Q: What does r2SCAN ΔSCF on r2SCAN+rVV10 geometries give for a W atom (in F5W; bonded to 5 F, and to N of the surface) of the adsorbed product of the step WF6 → WF5* + F* on bare TiN(100) (coverage 0.86 per nm²) (remark: not checked against measurements; the program warned about the relaxation's electronic state; the product may have lower forms; about the mean of a spin-split line; less sure for a transition metal in a compound)?
A: The core-level W 4f7/2 binding-energy shift (relative to W bonded to 6 F in gaseous WF6, after adding the adsorbate-free surface's work function) is -10.31 eV, the initial-state part of the W 4f7/2 shift (relative to W bonded to 6 F in gaseous WF6, after adding the adsorbate-free surface's work function) is -5.95 eV and the final-state (screening) part of the W 4f7/2 shift (relative to W bonded to 6 F in gaseous WF6, after adding the adsorbate-free surface's work function) is -4.36 eV.